Computed values

HSE06 predicts that a carbon dopant on an oxygen site in wurtzite ZnO (charge -1, spin 1/2, about C1 symmetry, nucleus: Zn with 1 C at 1.95 Å and 3 O at 1.98 to 2.04 Å, 1.95 Å from the atom with the most spin) (remark: rough, as it's sensitive to the k-mesh; the isotropic part lacks core polarization) has a smallest-magnitude principal value of the ⁶⁷Zn hyperfine tensor of 21.0 MHz, a ⁶⁷Zn principal hyperfine coupling constant (intermediate in magnitude) of 22.3 MHz and a ⁶⁷Zn A-tensor principal value (largest by magnitude) of 38.1 MHz.